r2SCAN+rVV10 predicts that GaCl3 adsorbed on fluorinated α-Al2O3(0001), with 15.3 bridging F per nm² (coverage 0.73 per nm², intact) has a closest-contact distance between adsorbate Ga and surface F atoms not bonded to each other of 3.23 Å and a largest change in d(Ga–Cl) from the free to the adsorbed molecule of 0.002 Å.